Calculated properties

Q: What does rev-vdW-DF2 give for an ordered monolayer of the amine C12H27N (R-NH2 → RNH2*, R = dodecyl) on rutile GeO2, clean (110) surface (remark: this kind of calculation missed its lab check; sensitive to the slab's thickness; at one density or more, not every molecule is bonded to the surface)?
A: The optimal packing density among 2.8, 3.74 and 4.2 (lowest energy per molecule) is 2.80 molecules/nm².

Q: What does r²SCAN with HSE06 band edges + a polaron self-interaction correction give for boron-site calcium (Ca_B) in Al7BN8 (Cm) (ordered alloy) (remark: the host's gap may be too narrow; this method missed its lab check)?
A: The (−1/0) acceptor level above the valence band is 0.95 eV and the (−1/0) acceptor level below the conduction band is 4.13 eV.

Task: estimate the HSE06 on r²SCAN geometries result for hexagonal wurtzite CdSe (P6₃mc) containing 4.9×10²⁰ In per cm³ on Cd sites, 2.78% of them (neutral dopant repeated periodically, cell clamped at the dopant-free r2SCAN+rVV10 lattice, SO coupling ignored) (remark: this method missed its lab check).
Answer: calculated shift in bandgap energy from the undoped to the doped crystal (host-like band edges) -0.107 eV

Q: What does ωB97X-D3(BJ) give for the product complex of the gas-phase ligand exchange Ir(hfac)(CO)2 + Zn(C2H5)2 → Ir(C2H5)(CO)2 + Zn(C2H5)(hfac) (singlet; hfac: hexafluoroacetylacetonate)?
A: The d(Ir–O) for the bond broken by the reaction is 2.07 Å, the Mayer bond order for the iridium–oxygen bond that undergoes cleavage in the reaction is 0.37, the d(Zn–C) for the bond broken by the reaction is 3.16 Å, the Mayer bond order for the zinc–carbon bond that undergoes cleavage in the reaction is 0.04, the Ir–C distance (bond formed in the reaction) is 2.11 Å and the bond order (Mayer) of the Ir–C bond formed on going from reactants to products is 0.87.

Q: What does HSE06 on r²SCAN geometries give for an O atom (bonded to 3 In; 3.78 Å from the defect) at interstitial H (charge +1; as a hydroxyl; nearest metals In at 2.5 Å, In at 2.5 Å, In at 2.6 Å, In at 2.9 Å and Ga at 3.0 Å) in amorphous In-Ga oxide (In:Ga = 2:1) (remark: such values missed their lab check; a learned potential made the glass)?
A: The ¹⁷O quadrupolar coupling constant C_Q is 5.08 MHz.

Task: estimate the DFT-r2SCAN result for Hf on La's site next to N on O's site in hexagonal La2O3 (P-3m1) (charge +3, at a 4-fold site of O, C1 symmetry, local vibrational mode: the only one found about its light atoms, mainly a stretch of O-N) (remark: its lab check passed, but had no case like this).
Answer: wave number within the harmonic approximation 1069 1/cm, harmonic vibrational frequency with the defect's ¹⁴N replaced by ¹⁵N 1049 1/cm and harmonic vibrational frequency with ¹⁸O substituted for ¹⁶O at an O site 1.37 Å from the defect N atom 1042 1/cm

Task: estimate the DFT-r2SCAN result for the 12 Ga atoms in a-InGaZnO (In:Ga:Zn = 2:1:3) (quenched sample no. 5, free of defects) (remark: not checked against measurements; a learned potential made the glass).
Answer: average initial-state Ga 1s binding energy shift of the 9 atoms coordinated by 4 O, relative to the average over all Ga atoms -0.01 eV and average initial-state Ga 1s binding energy shift of the 3 atoms coordinated by 5 O, relative to the average over all Ga atoms 0.03 eV

Task: estimate the DFT-PBEsol result for the band of the O-H stretch of OH bonded to Zr (one mode per cell) at the reacting site after the step Zr-O-H* + HfCl4 → Zr-O-HfCl3* + HCl (earlier: ZrCl4 binds at O-H and loses Cl as HCl, then H2O replaces the grafted group's Cl with OH, releasing HCl (three times)) on hydroxylated (101) face of α-cristobalite SiO2 with 4.9 OH nm⁻² present as single silanols (cell covering 1.6 square nanometres) (remark: the product may have lower forms).
Answer: average length of the bonds undergoing the stretching vibration 0.970 Å

Task: estimate the PBEsol on r²SCAN geometries result for indium impurity atoms dissolved in tungsten carbide WC (P-6m2) (chemical potentials bounded by the elemental phases or spontaneous vacancy formation, competing compounds not considered) (remark: the same calculation in r2SCAN missed its lab check).
Answer: equilibrium Ea for W-vacancy-assisted diffusion from the ground-state site, W-rich 10.12 eV and Q (V_W mechanism, equilibrium, C-rich, from the most stable site) 9.63 eV

Q: What does RPBE//rev-vdW-DF2 give for the reaction CH3C(CH2)OH* → CH3C(CH)OH* + H* on Al/Cu-terminated η2-CuAl(001) (axes b < c < a) (remark: not checked against measurements)?
A: The surface reaction energy ΔE, each adsorbate in its own cell is 0.47 eV.

Q: What does CCSD(T)//ωB97X-D3(BJ) give for the homogeneous gas reaction in which MoO(CH3)2Cl2 and Al(CH3)3 swap ligands to yield MoO(CH3)3Cl and Al(CH3)2Cl (remark: not checked against measurements)?
A: The enthalpy of reaction at 298 K is -60.8 kJ mol⁻¹.

Task: estimate the DFT-HSE06 result for P_Mo point defect in suspended monolayer 2H-MoS2 (remark: such sites, shapes and spins missed their lab check).
Answer: total spin magnetization for charge state +1 2 μB, nearest-neighbour P–S distance in charge state +1 2.17 Å, Bader partial charge on the P atom, cell charge +1 0.92 e, total spin magnetization for charge state 0 1 μB, nearest-neighbour P–S distance in charge state 0 2.17 Å and Bader partial charge on the P atom, cell charge 0 0.95 e

Q: What does r²SCAN+rVV10 give for a shorted metal/ferroelectric/metal capacitor with a tetragonal BaTiO3 (001) film (space group P4mm) between a SrO-ended SrRuO3(001) bottom contact and an Ir(001) top contact (17 cation planes thick, ending in TiO2, cubic perovskite SrRuO3 and fcc Ir strained to fit the film, abrupt single-domain model, polarized away from the top interface, reached by spontaneous reversal from the opposite polarity, planes counted from the interface that the polarization points away from) (remark: not checked against measurements)?
A: The average cation Bader charge in cation layer 1 is 2.13 e, the average cation Bader charge in cation layer 2 is 1.57 e, the average cation Bader charge in cation layer 3 is 2.29 e, the average cation Bader charge in cation layer 4 is 1.56 e, the average cation Bader charge in cation layer 5 is 2.29 e and the average cation Bader charge in cation layer 6 is 1.56 e.

Task: estimate the RPBE result for diffusion of the interstitial O along the (114)[1-10] symmetric tilt grain boundary in C11b MoSi2 (remark: not checked against measurements).
Answer: migration energy along [1-10] 1.58 eV, migration energy along [22-1] 1.86 eV, lowest-direction migration energy relative to bulk 0.77 eV and migration barrier in the easiest direction minus the bulk's, plus the segregation energy -1.74 eV

Task: estimate the optB88-vdW//rev-vdW-DF2 result for the reaction Rh(acac)(cod)* → Rh(CH3C(O)CHC(CH2)O)(cod)* + H* on Rh(111) precovered with 5.1 O per nm² (1.57 nm² cell, acac: acetylacetonate, cod: 1,5-cyclooctadiene) (remark: the same calculation in rev-vdW-DF2 missed its lab check on clean surfaces' barriers; any barrier to entering the layer is left out).
Answer: transition-state level on the energy profile, with the gas-phase reactant as zero -1.37 eV

Task: estimate the DFT-HSE06 result for a Ga atom (bonded to 5 O at 1.95 to 2.23 Å and 1 Ga at 2.61 Å; 1.9 Å from the defect's centre; 2.1 Å into the β-Ga2O3 from the interface) at an O vacancy (charge 0; 0.8 Å into the β-Ga2O3 from the interface) in a stack of amorphous Al2O3 on the (-201) surface of β-Ga2O3 (remark: one small model of the interface; the glass has partly ordered).
Answer: gallium partial atomic charge (IAO scheme, ground state) 0.89 e

Q: What does r²SCAN + T-matrix and Boltzmann transport give for carbon in an interstitial position (C_i) in beta-Ga2O3 (+4 charge state, 1 × 10²⁰ defects per cm³, excluding scattering by free carriers, isotropic average) (remark: this method missed its lab check on dopants that give free carriers; the defect's scattering is probably a little low)?
A: The lattice thermal conductivity κL at room temperature with the defect modeled as a massless force-constant perturbation is 9.50 W/mK.

Task: estimate the transition-state theory with Eckart tunneling on PW6B95-D3(BJ)//ωB97X-D3(BJ) result for the gas-phase reaction MoCl3F2 + HF → MoCl2F3 + HCl (remark: the same calculation in ωB97M-V missed its lab check on rates; overstated, as the saddle lies below the reactants).
Answer: decadic logarithm of the reaction rate constant in cm³ per molecule per second at 100 °C in the high-pressure limit -13.6, decadic logarithm of the reaction rate constant in cm³ per molecule per second at 200 °C in the high-pressure limit -13.5, decadic logarithm of the reaction rate constant in cm³ per molecule per second at 300 °C in the high-pressure limit -13.4 and decadic logarithm of the reaction rate constant in cm³ per molecule per second at 400 °C in the high-pressure limit -13.4

Q: What does harmonic transition-state theory on RPBE//rev-vdW-DF2 give for the reaction Ta(NH2)Cp(CO)2* → Ta(NH2)Cp(CO)* + CO* on N-terminated ε-TaN(10-11)?
A: The log10 of the forward rate constant in s⁻¹ at 200 °C is 9.7, the log10 of the forward rate constant in s⁻¹ at 300 °C is 10.3, the log10 of the forward rate constant in s⁻¹ at 400 °C is 10.7 and the 300 °C reverse rate constant per site at unit coverages, log10(k/s⁻¹) is 6.1.

Q: What does PBEsol on HSE06 geometries give for zirconium-site osmium (Os_Zr) in monoclinic O2Zr (P21/c) (charge 0, spin 1, about C1 symmetry, nucleus: Zr with 7 O at 2.06 to 2.33 Å, 3.36 Å from the atom with the most spin) (remark: not checked against measurements)?
A: The ⁹¹Zr nuclear quadrupole coupling constant (NQCC) is -26.1 MHz.

Task: estimate the HSE06 band edges on the r²SCAN+rVV10 line-up result for a short-circuited ZrB2(0001)/HfO2(001)/ZrB2(0001) capacitor with a polar Pca2_1 film and B-terminated electrodes (8-cation-layer monodomain film, abrupt interfaces, AlB2-type ZrB2 electrodes strained to match, cubic fluorite as the polarization reference) (remark: this method missed its lab check).
Answer: p-type Schottky barrier with polarisation pointing towards the interface 2.36 eV

Q: What does r²SCAN on r²SCAN+rVV10 geometries give for a C atom (in C4H12N2Sn; bonded to 3 H and N; C-N 1.44 Å; one of 2 alike) of reacted Sn(NMe2)4 (split into C4H12N2Sn (on Al and N), C2H6N (on Al and N) and C2H6N (on Al)) on clean AlN(10-10) slab (0.59 nm⁻² coverage) (remark: other products may be lower)?
A: The ground-state Bader charge of C is 0.39 e, the Q_Bader of C (final state, incl. core-hole charge) is -0.76 e, the adsorbate Bader electron gain in the core-hole state (overstates charge transfer) is 0.16 and the initial-state C 1s CLS range over like atoms (max − min) is 0.29 eV.

Q: What does PBE0-D3(BJ)//ωB97X-D3(BJ) give for the gas-phase dissociative ionization e⁻ + LaH(iPr)2 → La(iPr)2 + H⁺ + 2 e⁻ (remark: not checked against measurements)?
A: The Eth (thermochemical, 0 K) is 16.51 eV.

Q: What does r²SCAN+rVV10 give for the band of the antisymmetric stretch of H bonded to Mo and Si (mixed with the symmetric stretch of H bonded to Mo and Si; 4 modes per cell) at the reacting site after the step Si2H6 → SiH3* + SiH3* on bare Mo(110) (1.1 nm² cell) (remark: such values missed their lab check in r2SCAN+rVV10; the product may have lower forms)?
A: The harmonic vibrational frequency of the band's lowest mode is 1002 1/cm and the highest harmonic normal-mode frequency within the band is 1009 1/cm.

Q: What does PBEsol on HSE06 geometries give for a substitutional rhodium atom (Rh_C) in cubic diamond (C) (charge 0, spin 1/2, about C3v symmetry, nucleus: C with 4 C at 1.52 to 1.55 Å, 2.26 Å from the atom with the most spin, mean of 3 alike)?
A: The A_iso(¹³C) is 38.4 MHz, the axial component b of the carbon-13 hyperfine tensor (A∥ = a + 2b) is 2.99 MHz and the local spin population from Voronoi analysis is 0.029 electrons.

Q: What does transition-state theory on r²SCAN+rVV10 give for the reaction Si-C + HCl → Si-Cl + H-C of one molecule with one Si-C bond in amorphous silicon oxycarbide with 9% C and no H (modelled as Si42C10O64) (at one 1.89 Å bond picked as typical, with the attacked Si bonded to 2 O and 2 C, and the leaving C to 4 Si at angles of 84°, 103° and 112° to the bond) (remark: not checked against measurements; the glass is a bond-switching model; other bonds change too; rough, as the saddle's unstable mode wasn't resolved; no tunnelling or back reaction)?
A: The decadic logarithm of the kinetic prefactor in s⁻¹ with the zero-point vibrational term at 25 °C is 13.2, the common logarithm of the rate constant in s⁻¹ at T = 400 °C, given a molecule neighboring the bond is -7.5, the log10 of the number of reactions per bond per second at 400 °C when equilibrated with the gas at 1 bar is -27.3, the decadic logarithm of the kinetic prefactor in s⁻¹ with the zero-point vibrational term at 400 °C is 13.0, the common logarithm of the rate constant in s⁻¹ at T = 900 °C, given a molecule neighboring the bond is 1.1 and the log10 of the number of reactions per bond per second at 900 °C when equilibrated with the gas at 1 bar is -13.5.

Q: What does r²SCAN ΔSCF on HSE06 geometries give for an added W atom (bonded to 6 O at 1.78 to 2.28 Å; 6.7 Å into the amorphous InGaZnO4 from the interface) at W on Ga's site with added H (charge +4; 6.7 Å into the amorphous InGaZnO4 from the interface) in a stack of amorphous Al2O3 on amorphous InGaZnO4 (remark: atoms' shifts narrowly missed their lab check; one small model of the interface; includes a wider rearrangement of the stack; a final state kept from drawing electrons into an empty level)?
A: The W 4f7/2 BE vs. amorphous InGaZnO4 VBM (calibrated to one measured line) is 33.83 eV.

Q: What does optB88-vdW//rev-vdW-DF2 give for the reaction Zr(CH3CH(CH2)CH3)Cl3* → ZrCl3* + CH3CH(CH2)CH3* on Al-terminated D023-ZrAl3(110) (remark: the same calculation in rev-vdW-DF2 missed its lab check)?
A: The activation energy from the adsorbed reactant is 0.56 eV.

Q: What does ωB97M-V//ωB97X-D3(BJ) give for the process e⁻ + Nb(C(CH3)3)F4(g) → NbF4⁺(g) + C(CH3)3(g) + 2 e⁻ (remark: not checked against measurements)?
A: The Eth (thermochemical, 0 K) is 10.21 eV.

Q: What does transition-state theory with Eckart tunneling on r²SCAN-D4//ωB97X-D3(BJ) give for the gas-phase protolysis Hf(N(CH3)2)3Cp + HCOOH → Hf(N(CH3)2)3(HCOO) + CpH (remark: the same calculation in ωB97M-V missed its lab check on rates; part of the path wasn't followed, so the barrier may be higher)?
A: The decadic logarithm of the reaction rate constant in cm³ per molecule per second at 100 °C in the high-pressure limit is -18.4, the decadic logarithm of the reaction rate constant in cm³ per molecule per second at 200 °C in the high-pressure limit is -17.8, the decadic logarithm of the reaction rate constant in cm³ per molecule per second at 300 °C in the high-pressure limit is -17.4 and the decadic logarithm of the reaction rate constant in cm³ per molecule per second at 400 °C in the high-pressure limit is -17.0.

Task: estimate the DFT-r2SCAN result for an In atom (bonded to 6 O; 3.30 Å from the defect) at interstitial H (charge -1; as H on metal; nearest metals Zn at 1.8 Å, In at 1.9 Å, In at 2.9 Å, In at 3.3 Å and In at 3.4 Å) in amorphous In-Ga-Zn oxide (In:Ga:Zn = 10:1:1) (remark: such values missed their lab check, which had only other elements; a learned potential made the glass; the structure isn't a minimum in HSE06; usually not the lowest form at this charge).
Answer: nuclear quadrupole interaction constant C_Q(¹¹⁵In) 223 MHz and quadrupolar asymmetry 0.03

Q: What does r²SCAN+rVV10 give for the reaction Cl* + H* → HCl(g) (recombinative desorption) at two top atoms that face each other across a trough (In-Cl and Sb-H) on otherwise clean InSb(110) surface (cell cross-section 1.80 nm² parallel to the surface)?
A: The d(Cl–H) at the TS (bond formed) is 1.63 Å, the TS bond length of the Sb–H bond that is cleaved is 1.97 Å, the TS bond length of the In–Cl bond that is cleaved is 2.69 Å and the lower limit of the transition-state imaginary frequency is 442 1/cm.